m-HfO$_{2}$, F–Ti complex (F$_{\mathrm{i}}$–Ti$_{\mathrm{Hf}}$), charge -2, spin 1/2, about C1 symmetry, nucleus: Hf with 7 O at 2.06 to 2.24 Å, 3.37 Å from the atom with the most spin by HSE06 hybrid DFT (remark: hardly checked against measurements for such a metal; the isotropic part lacks core polarization) -> ¹⁷⁷Hf HFC principal value A$_{ii}$ (lowest in magnitude) 6.06 MHz, ¹⁷⁷Hf A-tensor eigenvalue of intermediate magnitude 6.56 MHz, hafnium-177 hyperfine interaction tensor eigenvalue farthest from zero 6.73 MHz